Calculated properties

Within r²SCAN + Landauer transport, Co in the Σ = 5 (210) symmetric tilt boundary of fcc Ir, tilt axis [001] (taking the place of iridium atoms, 3.03 solute atoms per square nanometre) (remark: this method missed its lab check on pure metals' clean boundaries; what a magnetic solute adds depends strongly on the functional; may not be converged) is found to have a specific resistance of one spin channel alone (spin up) of 1.31 fΩ m² and a specific resistance of one spin channel alone (spin down) of 1.21 fΩ m².
An O atom (bonded to 4 Zn at 1.89 to 1.96 Å) in amorphous In-Zn oxide (In:Zn = 1:3) (defect-free, quenched sample 4) was studied in LAK on r²SCAN geometries (remark: such values missed their lab check; a learned potential made the glass), where its quadrupole coupling C_Q of ¹⁷O equals -0.68 MHz.
Within r²SCAN+rVV10//rev-vdW-DF2, Si2H6* on Si-terminated PtSi(011) (setting with b < a < c) (remark: the same calculation in rev-vdW-DF2 missed its lab check on binding energies) is found to have a harmonic free energy of adsorption at 10 Pa (200 °C) of 0.70 eV, a harmonic free energy of adsorption at 10 Pa (300 °C) of 0.90 eV and a harmonic free energy of adsorption at 10 Pa (400 °C) of 1.11 eV.
an adlayer of OH on Si-terminated C54-TiSi2(111) (1.36 nm² cell) was studied in RPBE//rev-vdW-DF2 (remark: not checked against measurements; the surface itself rearranges; at best metastable in rev-vdW-DF2; lies above a mixture of thinner and denser layers in rev-vdW-DF2; may be far too high, as forms that rebuild the surface were set aside), where its mean formation energy per adsorbate (16.1 per nm², against H2O(g) and H2(g)) equals -0.45 eV.
Within transition-state theory on PBE0-D3(BJ), the gas-phase reaction GaCl2(NHtBu) → GaCl2(NH2) + Me2C=CH2 (remark: not checked against measurements) is found to have a log10 of the high-pressure rate constant in s⁻¹ (200 °C) of -17.4, a log10 of the high-pressure rate constant in s⁻¹ (300 °C) of -12.0 and a log10 of the high-pressure rate constant in s⁻¹ (400 °C) of -8.1.
Within r²SCAN+rVV10, an N atom (bonded to 2 C and Si, and to Si of the surface) of intact adsorbed SiH3(NEt2) on bare CoSi2(111), ending in a Si-Co-Si trilayer (coverage 0.91 per nm²) (remark: at best metastable, as a reacted form is lower) is found to have a shortest bond length N-C of 1.51 Å, a longest bond length N-C of 1.52 Å, a bond length N-Si of 1.82 Å, a bond length N-Si (to the surface) of 2.07 Å and a height above the adsorbate-free surface's top heavy atom of 2.2 Å.
Within LAK on r²SCAN geometries, an O atom (bonded to 3 Ga; 3.04 Å from the defect) at interstitial H (charge -1; as H on metal; nearest metals Zn at 1.6 Å, In at 2.1 Å, Ga at 2.3 Å, Ga at 2.9 Å and Ga at 3.0 Å) in melt-quenched amorphous InGaZnO4 (quench rate 270 K/ps) (remark: such values missed their lab check; a learned potential made the glass; usually not the lowest form at this charge) is found to have a quadrupole coupling C_Q of ¹⁷O of 4.64 MHz.
The reaction Ti-O + H2O → Ti-OH + H-O of one molecule with one Ti-O bond in amorphous SrTiO3 (at one 1.8 Å bond picked for a low transition state, with the attacked Ti bonded to 5 O, and the leaving O to 1 Ti and 3 Sr at angles of 100°, 100° and 106° to the bond) was studied in r²SCAN on r²SCAN+rVV10 geometries (remark: the same calculation in r2SCAN+rVV10 missed its lab check on reaction energies; a learned potential made the glass; other bonds change too; the search is unsure in glasses with a metal; the attacked bond doesn't fully break), where its reaction energy (from the free gas and the empty glass, negative if favourable) equals -0.57 eV.
Within r²SCAN, InAs (F-43m) with B on 3.12% of the In sites (5.6×10²⁰ cm⁻³) (periodic array of neutral dopants, at the undoped r2SCAN+rVV10 lattice, no spin-orbit coupling) (remark: not checked against measurements) is found to have a computed band gap of the undoped host of 0.128 eV and a computed gap between the doped cell's filled and empty bands (at the sampled k-points) of 0.014 eV.
Within r²SCAN, an In atom (bonded to 6 O and 1 H; to 6 O without the defect; 2.02 Å from the defect) at interstitial H (charge -1; as H on metal; nearest metals In at 1.8 Å, In at 2.0 Å, Ga at 2.8 Å, In at 3.1 Å and Zn at 3.2 Å) in amorphous 2:2:1 indium-gallium-zinc oxide (remark: not checked against measurements; a learned potential made the glass; usually not the lowest form at this charge; without the cell's charged background, about 0.2 eV higher per unit of positive charge; with the core hole its sign may differ) is found to have an initial-state In 1s binding-energy shift (relative to its element's mean in the defect-free film) of 0.38 eV and an initial-state In 1s binding-energy shift (relative to the same atom without the defect) of 0.06 eV.
tetragonal Hf0.5Zr0.5O2:Ti (P42/nmc, Ti at 12.5% of cations) (on a (111) polar-phase template at 0% epitaxial strain, in its own energetically favored orientation, one Hf14Zr14Ti4O64 quasirandom configuration) was studied in r²SCAN+rVV10 (remark: the tetragonal cell is distorted, and is tetragonal only on average), where its effective coordination number of O equals 3.0 and its mean bond length of O equals 2.095 Å.
Cr on the Al site (Cr_Al) in aluminium nitride (using elemental reference phases for the atomic chemical potentials) was studied in HSE06 (remark: a hybrid suits this metal reservoir poorly; not checked against measurements), where its formation energy with Fermi level at valence band top (charge -2) equals 11.75 eV.
Within r²SCAN ΔSCF on r²SCAN+rVV10 geometries, a surface Si atom (bonded to 4 Ni and Si, and to C of the adsorbate; 0.1 Å above the adsorbate-free surface's top heavy atom) beside intact adsorbed Pt(MeCp)Me3 on clean NiSi(010) (Pnma setting, b the shortest axis) (adsorption density 0.89 nm⁻²) (remark: its lab check passed, but had no case like this; the thin slab distorts; the surface is metastable, as it has a lower form; partly dissociated, with a bond stretched by over 18%; at best metastable, as a reacted form is lower) is found to have a core-level Si 2p3/2 binding energy (from the Fermi level, calibrated to one measured line) of 99.45 eV, a core-level Si 2p3/2 binding-energy shift (relative to the substrate's own line) of -0.11 eV, an initial-state part of the Si 2p3/2 shift (relative to the substrate's own line) of -0.16 eV and a final-state (screening) part of the Si 2p3/2 shift (relative to the substrate's own line) of 0.05 eV.
Within RPBE//rev-vdW-DF2, the reaction RhCl(PF3)* → RhCl* + PF3* on Rh(111) precovered with 4.0 I per nm² (1.01 nm² cell) (remark: the barrier may be too high, as the path starts above the reactants' lowest state) is found to have an activation barrier from the adsorbed reactant of 1.48 eV, a reverse activation barrier from the separately adsorbed products of 1.40 eV and an energy of the transition state less that on the clean surface, both relative to the gas of 1.40 eV.
Within transition-state theory on HSE06-D3(BJ)//r²SCAN+rVV10, (cyclopentadienyl)tris(dimethylamido)hafnium adsorbed on a full inhibitor layer of 1,2,4-triazole (bound by triazole + NH2* → C2H2N3* + NH3; 3.4 per nm²), less one molecule per cell, on amorphous Si3N4 with 4.3 NH2 and 4.3 NH per nm² (1.16 nm² cell, gas at 10 Pa) (remark: not checked against measurements; one patch of a glass that a learned potential made; the slab has a lower form; with estimated vibrations) is found to have a log10 of the equilibrium fractional coverage by the intact molecule, ignoring reactions (250 °C) of -4.2.
a single Mo interstitial in H-free a-SiOC containing 9% C (Fermi energy at midgap) was studied in PBEsol on r²SCAN geometries (remark: not checked against measurements; the glass is a bond-switching model; no lower charge was tried), where its most stable charge state equals 0.00 e.
Within HSE06, P on Si's site next to a vacancy of Si in α-quartz SiO2 in P3221 (charge 0, spin 1/2, about C1 symmetry, nucleus: P with 4 O at 1.45 to 1.58 Å, part of the defect, 3.87 Å from the atom with the most spin) (remark: the isotropic part lacks core polarization) is found to have an isotropic ³¹P hyperfine coupling a of -0.14 MHz and an axial ³¹P hyperfine coupling b (A∥ = a + 2b) of 0.54 MHz.
Within HSE06, a C dangling bond with three Si neighbors and an added H atom near the polar 4H-SiC/SiO2 interface (0.9 Å from the SiO2/4H-SiC(000-1) C-face interface (interface 2), on the 4H-SiC side) (remark: one site in one model) is found to have a net spin moment (charge state 0) of 0.00 μB.
Within r²SCAN+rVV10, the polar Pca2₁ phase of HfO2 with 6.25 cat.% Al and compensating vacancies on 1.56% of O sites ((111) film, in-plane biaxial strain +1%, a single quasi-random Hf30Al2O63 configuration) (remark: not checked against measurements) is found to have a mean static permittivity (at fixed strain) of 23.1, a static permittivity normal to the film (at fixed strain) of 24.1, a mean optical permittivity of 4.62, a static permittivity along the long axis a (at fixed strain) of 19.2, a static permittivity along b (at fixed strain) of 24.3 and a static permittivity along the polar axis c (at fixed strain) of 25.7.
Within RPBE, the non-symmetric (1 0 -1)/(-3 3 -2) boundary between C11b WSi2 crystallites misoriented by 83° (remark: not checked against measurements) is found to have a grain boundary energy of 1.61 J/m².
Within LDA on r²SCAN+rVV10 geometries, an (100)-oriented 180° domain boundary in polar orthorhombic ZrO2, space group Pca2_1 (with the tetragonal pattern reversed and the polar layers in register, strained across the polar axis by 0% along a and +3% along b) (remark: not checked against measurements) is found to have a wall energy of 272.8 mJ/m² and a barrier for the whole wall to move one step (with oxygen crossing the cation plane) of 16.6 mJ/m².
Within r²SCAN+rVV10, wz-Al0.83Sc0.17N with a cation-site Y concentration of 4.17% (zero stress, single Al38Sc8Y2N48 SQS, homogeneous polarization switching via the nonpolar h-BN-like phase) is found to have a volume per cation site (at the transition state) of 21.29 Å³, a c/a ratio (at the transition state) of 1.276 and a computed band gap (at the transition state) of 2.50 eV.
Within HSE06, polar orthorhombic (Pca21) ZrO2 with Sc on 3.12% of the cation sites and V on 3.12% of the cation sites (stress-free, one quasi-random Zr30ScVO64 cell, single domain, axis 1 the long one and 3 along the polarization as counted from fluorite) (remark: not checked against measurements) is found to have a piezoelectric constant e33 of -1.51 C/m², a piezoelectric constant e31 of -2.45 C/m², a piezoelectric constant e32 of -1.88 C/m², a piezoelectric constant e15 of -0.51 C/m² and a piezoelectric constant e24 of 0.63 C/m².
The metal atom (of those within 4 Å) whose 1s level changes most at interstitial H (charge +1) in amorphous 2:1:1 indium-gallium-zinc oxide was studied in LAK ΔSCF on r²SCAN geometries (remark: not checked against measurements; a learned potential made the glass; without the cell's charged background, about 0.2 eV higher per unit of positive charge; some sites aren't minima in HSE06; some sites include a lasting rearrangement of the glass), where its core-level Zn 2p binding-energy shift (relative to its element's mean in the defect-free film, mean over 6 sites where that is Zn) equals 0.28 eV, its core-level Zn 2p binding-energy shift (relative to its element's mean in the defect-free film, lowest of 6 sites where that is Zn) equals 0.09 eV and its core-level Zn 2p binding-energy shift (relative to its element's mean in the defect-free film, highest of 6 sites where that is Zn) equals 0.68 eV.
The reaction H* + H* → H2(g) (recombinative desorption) with one atom from each of two neighbouring top atoms that aren't dimerised (GeH-H and GeH-H) on H/Ge(001)-(2×1) with ε∥ = −1.5% (2.48 nm² supercell) was studied in rev-vdW-DF2//r²SCAN+rVV10 (remark: r2SCAN+rVV10 missed its lab check on barriers; a lower path may exist), where its activation barrier equals 1.87 eV and its reverse barrier (from an intermediate) equals 2.04 eV.
Within PBEsol on rescaled r²SCAN geometries, an unsupported (110) film with a thickness of 0.64 nm, made of cubic IrAl in No. 221 (3 atomic layers thick, top surface covered by an ordered chlorine overlayer at 7.9 atoms nm⁻², T = 300 K, current ∥ [1-10]) (remark: not checked against measurements; the adsorbed atoms are so close that they probably repel and overlap) is found to have a ballistic conductance per width (Fermi level shifted by -0.2 eV) of 3.72 G₀/nm, a ballistic conductance per width (Fermi level shifted by -0.1 eV) of 3.60 G₀/nm, a ballistic conductance per width (Fermi level shifted by +0.1 eV) of 3.10 G₀/nm and a ballistic conductance per width (Fermi level shifted by +0.2 eV) of 2.93 G₀/nm.
Within r²SCAN, wurtzite-type GaN with calcium substituted on 4.17% and titanium on 4.17% of the cation sites (unstressed single-domain crystal, disorder represented by a single Ga44Ca2Ti2N48 quasirandom cell) (remark: not checked against measurements) is found to have a piezoelectric constant e33 of 0.82 C/m², a piezoelectric constant e31 of -0.39 C/m², a piezoelectric constant e15 of -0.27 C/m² and a piezoelectric constant e31,f of a clamped film of -0.63 C/m².
Within r²SCAN, cubic gallium monoarsenide in No. 216 (uniaxial strain ⊥ (100), zero transverse strain) is found to have a volume change (at 36% tensile strain) of 36.0 %, a volume change (at 39% tensile strain) of 39.0 % and a volume change (at 42% tensile strain) of 42.0 %.
Within r²SCAN + spin-orbit coupling, LuAgSi in P-62m (r2SCAN structure) is found to have a product ρλ of resistivity and mean free path (constant mean free path, along a) of 107 ×10⁻¹⁶ Ω m², a product ρλ of resistivity and mean free path (constant mean free path, along c) of 51.2 ×10⁻¹⁶ Ω m² and a product ρλ of resistivity and mean free path (constant mean free path, from the conductivity's mean over directions) of 78.5 ×10⁻¹⁶ Ω m².
an In dangling bond (back-bonded to two As and one O) near the HfO2/In-terminated InAs(001) interface (0.3 Å into the InAs from interface 1, the upper cation-terminated (001) face of InAs against HfO2, total charge +1, reaction: In-H + H in a bond of the channel → bare In + H2) was studied in HISS (remark: one path at one site in one model; the bonds that change differ from those named; not checked against measurements), where its energy of the initial state relative to the neutral dangling bond alone, H2 in the gas and a hole at the valence edge of InAs equals -1.10 eV, its energy of the transition state relative to the neutral dangling bond alone, H2 in the gas and a hole at the valence edge of InAs equals -0.17 eV and its energy of the final state relative to the neutral dangling bond alone, H2 in the gas and a hole at the valence edge of InAs equals -1.08 eV.
Sn on the W site (Sn_W) in monoclinic tungstia in No. 14 was studied in r²SCAN (remark: this charge state isn't settled), where its local moment on the Sn atom (charge +1, in its PAW sphere) equals -0.01 μB.
Within LC-ωPBE-D3(BJ)/SMD//B3LYP-D4, the aqueous cleavage of the Si-O bond of SiF3-OB(OH)2 (a cluster model of borosilicate glass) by H3PO4 (3 further explicit waters, etchant at 1 mol/L, associative path) (remark: this method missed its lab check; in ωB97M-V/SMD it lies below a neighboring minimum, so is no barrier from that side) is found to have a Gibbs energy of the first transition state relative to the separated reactants (Si-O forms, 25 °C) of 31.5 kJ/mol, a Gibbs energy of the third transition state relative to the separated reactants (H transfer, 25 °C) of 5.7 kJ/mol, a Gibbs energy of the fourth transition state relative to the separated reactants (H transfer, 25 °C) of 18.1 kJ/mol and a Gibbs energy of the fifth transition state relative to the separated reactants (Si-O breaks and H transfer, 25 °C) of 24.7 kJ/mol.